{"formula": "amorphous InGaZnO4 with a low mass density of 5.53 g cm⁻³", "case": "O atom (bonded to 2 In and 1 Zn; 3.02 Å from the defect) at an O vacancy holding one H (charge -1; as H on metal; the missing O was bonded to 1 In, 1 Ga and 2 Zn; nearest metals Ga at 1.9 Å, Zn at 2.0 Å, In at 2.2 Å, Zn at 2.7 Å and Ga at 3.5 Å)", "xc": "LAK on r2SCAN geometries", "remark": "such values missed their lab check; a learned potential made the glass; it may ionize in a larger cell; metals trap two of the electrons, and in HSE06 such forms are almost never as stable as charge +1", "nuclear quadrupole coupling constant C_Q of ¹⁷O [MHz]": 3.99}